Simulation summary

[r²SCAN] Bi2Si3O9 (P63/m, no. 176), Rh-on-Si substitution, 1/6 substitution: net spin magnetisation per cell = 1 μ_B, maximum local spin moment = 0.489 μ_B
[HSE] Ba2WAlO6 (Fm-3m, no. 225), Ga-on-Al substitution, 1/4 substitution (remark: doubtful: the cells may differ in a second way, such as a distortion that only some of them made, so their differences needn't come from the stated change): ΔE_sub = 2.7 eV
[HSE03+SOC] Bi2O2Se (I4/mmm): theoretical energy band gap = 0.7 eV
[r2SCAN+SOC] Mo5Pt4 (I4/mmm, no. 139), (1 1 0) facet, 5.9 Å thick film: electronic DOS in a window of about ±0.2 eV centered on the Fermi energy = 0.861 states/eV per atom
[r²SCAN] Hf2MoTi2S5Se5 (Cm, no. 8): theoretical energy band gap = 0.0 eV
[HSE] rhombohedral KNbO3 (R3m), H substituting for O, 1 in 21: theoretical widest DOS gap near the Fermi level E_F = 2.872 eV, theoretical E_LUMO − E_HOMO = 0.000 eV
[HSE] Zr3Pd3Zn2Al (Amm2, no. 38), neutral Zn monovacancy, 27-atom cell, μ_i = μ_i(pure element) (remark: doubtful: it includes the strain energy of another functional's geometry): formation energy E_f = 2.1 eV
[r²SCAN] RuIr3 (P63/mmc, no. 194), (10-10) facet, 9.4 Å thick film: surface energy = 2.8 J m-2
[GGA-PBEsol] HfIrSn (F-43m, no. 216), (1 1 0) facet, 11.1 Å thick film: workfunction = 4.2 eV
[HSE] Zn3Ga2Ge3N8 (P-4), Sb substituting for Ge (site 1 of 2), 8.33% Sb: theoretical widest DOS gap near the Fermi level E_F = 2.370 eV, theoretical E_LUMO − E_HOMO = 0.000 eV
[AM05] MgAuZn2 (I-4m2): lowest zone-center optical phonon frequency (negative if imaginary) = 121.4 1/cm
[DFT-LDA] Ba2SrO3 (Immm, no. 71): K_0 = 91 GPa